{"compound": "cesium cerium chloride (Cs2CeCl6)", "space_group": "P-3m1", "system": "(0001)-oriented surface, 12.0 Å thick film", "method": "N12-SX", "electron affinity [eV]": 3.73}
{"compound": "NaIBr3", "space_group": "P-1", "system": "(001) surface, 16.1 Å film", "method": "TM", "electron affinity [eV]": 4.69}
{"compound": "barium tin sulfide (Ba5SnS6)", "space_group": "C2/m", "system": "(0 1 0)-oriented surface, 13.3 Å thick film", "method": "LDA", "electron affinity [eV]": 1.42}
{"compound": "lutetium vanadium oxide (LuVO4)", "system": "thin (001)-oriented layer, roughly 8 angstroms thick, using the ordered phase's crystallographic axes, outermost oxygen atoms replaced by sulfur", "method": "GGA-PBEsol", "electron affinity [eV]": 5.62}